First-principles data

Al3InN3As (space group Pm, No. 6) by DFT (PBEsol) => N(E) within ~0.4 eV of EF 0.062 states/eV per atom
Zr5Sb3Se (space group P63/mcm, No. 193), P atom occupying a Sb lattice site, 1 out of 12 by MS-PBEl => N(E) within ~0.4 eV of EF 0.575 states/eV per atom
Pd9NbHf2 (space group P4/mmm, No. 123), Zr atom occupying a Hf lattice site, 1 out of 4 by HSEsol => N(E) within ~0.4 eV of EF 0.560 states/eV per atom
CuAl5 (space group P-3m1) by SCAN => N(E) within ~0.4 eV of EF 0.381 states/eV per atom
GaCdZn (space group P4/nmm, No. 129) by vdW-DF3-opt2 => N(E) within ~0.4 eV of EF 0.351 states/eV per atom
BaRhPt2Ga4 (space group R-3m) by AM05 => N(E) within ~0.4 eV of EF 0.423 states/eV per atom
CoInSb (space group F-43m, No. 216) by GAM => N(E) within ~0.4 eV of EF 0.785 states/eV per atom
BaAg2Al (space group P63/mmc), Au substituting for Ag, 1 in 16 by HISS => N(E) within ~0.4 eV of EF 0.449 states/eV per atom
ZnNiCu2Te4 (space group I-42m, No. 121), Bi atom occupying a Te lattice site, 1 out of 16 by r2SCAN+SOC => N(E) within ~0.4 eV of EF 0.673 states/eV per atom
Ta4Se3S3 (space group Pm) by DFT-LDA => N(E) within ~0.4 eV of EF 0.428 states/eV per atom
KLaFe2O6 (space group P4/mmm) by r2SCAN+rVV10 => N(E) within ~0.4 eV of EF 0.185 states/eV per atom, maximum local spin moment 3.279 μ_B
AlPd2Pt (space group Fmmm, No. 69), neutral Al-on-Pd antisite (12-fold site), simulation box of 32 atoms by r2SCAN+rVV10 => N(E) within ~0.4 eV of EF 0.431 states/eV per atom